| Formula | System | Method | Remark | Shortest Ni–Cu interatomic distance [angstrom] | Nickel solute charge by Bader partitioning [e] | Normal expansion relative to the clean grain boundary [angstrom] |
|---|---|---|---|---|---|---|
| nickel impurity at the Σ5 (310)[001] symmetric tilt boundary in fcc copper | substitutional at Cu site, 2.47 solute atoms/nm² | r²SCAN | the solute's site lies off the boundary plane | 2.42 | -0.08 | -0.01 |